- MgGa2O4 (space group P4122): r²SCAN Vzz(Mg) -0.21 ×10²¹ V/m², Mg-site field-gradient asymmetry parameter 0.80, size of the Mg NMR quadrupolar coupling CQ 0.989 MHz, highest nuclear quadrupole resonance frequency of magnesium 0.270 MHz
- Y₃Co₂Sn₄ (space group C2/m, monoclinic): r²SCAN Vzz(Co) -2.72 ×10²¹ V/m², Co-site field-gradient asymmetry parameter 0.90, size of the Co NMR quadrupolar coupling CQ 27.6 MHz, highest nuclear quadrupole resonance frequency of cobalt 5.40 MHz
- Y₅AuSn₃ (space group P6₃/mcm, hexagonal): r²SCAN Vzz(Sn) 11.1 ×10²¹ V/m², Sn-site field-gradient asymmetry parameter 0.11
- TiTa₂Fe₈Al (space group P3m1, trigonal): r²SCAN Vzz(Ti) -0.18 ×10²¹ V/m², Ti-site field-gradient asymmetry parameter 0.00, size of the Ti NMR quadrupolar coupling CQ 1.09 MHz, highest nuclear quadrupole resonance frequency of titanium 0.233 MHz, Vzz(Al) -0.02 ×10²¹ V/m²